{"compound": "Si dangling bond (backed by two N and one O) with P in place of the Si near the interface of SiO2 on Si3N4", "system": "0.7 Å deep in a-Si3N4, measured from interface 2", "method": "r2SCAN", "remark": "one site in one model; shallow levels aren't counted", "thermodynamically stable charge state with E_F at the valence band maximum of amorphous Si3N4 [e]": 0.00, "stable charge state at the CBM of amorphous Si3N4 [e]": -2}